First-principles data

Compound, Space group, System, Functional, Remark, Substitutional energy [eV]
Ge₃Si, R3m, "Al substituting for Ge (next to 4 Ge), 1 in 48", LDA, doubtful: it includes the strain energy of another functional's geometry, 0.24
Hf₃SSe₅, P3m1, "Sn substituting for Hf (site 1 of 3), 1 in 12", PBE, doubtful: it includes the strain energy of another functional's geometry, 3.96
PdNiZn2, Pmmm, "Au substituting for Pd, 1 in 8", PET-OMat-S (machine-learned potential), -, 0.69
Cu₂Al₃, P-3m1, "Ge substituting for Al (11-fold site), under +1.6% of biaxial strain in the (0001) plane, 1 in 27", PBE, -, 0.73
Mg₃ZnO₄, P2/m, "Cu substituting for Zn, 1 in 4", SevenNet-0 (machine-learned potential), -, 1.84
SnSi7, P3m1, "In substituting for Si (site 1 of 7), 1 in 28", PBEsol, -, 0.89
W₃GeSi₅, Fmm2, "Zr substituting for W (next to 1 Ge and 9 Si), 1 in 9", r2SCAN, -, 0.14
Lu₂CdS₄, I4₁/amd, "Bi substituting for Cd, 1 in 4", PBE, -, 1.95
CrVO4-type FeVO₄, -, "Sn substituting for vanadium, 1 in 6", vdW-DF-cx, not the ground state; doubtful: it includes the strain energy of another functional's geometry, 5.00
AlGaAs₂, I-4m2, "Se substituting for As (next to 2 Al and 2 Ga), 1 in 16", PET-OMat-S (machine-learned potential), -, -0.19
W₂MoSi₆, Immm, "Zn substituting for Si (next to 1 Mo, 5 Si and 4 W), 1 in 18", PET-OMat-S (machine-learned potential), -, 1.13
Cd₄Zn₂S₃Se₃, P3m1, "Br substituting for S (next to 1 Cd and 3 Zn), 1 in 9", PET-OMat-S (machine-learned potential), -, 0.20
IrCu₆Al, P4/mmm, "Ni substituting for Ir, 1 in 4", MACE-MPA-0 (machine-learned potential), -, -0.32
NiCu2Al3, P2/m, "Fe substituting for Ni, 1 in 4", PBE, -, 0.47
rock-salt CaSe, Fm-3m, "Pb substituting for Ca, 1 in 16", PBEsol, -, 3.19
Ga₁₃Ge₂, R-3m, "N substituting for Ga (next to 2 Ge), 1 in 26", PET-MAD-S 1.6 (machine-learned potential), -, 1.21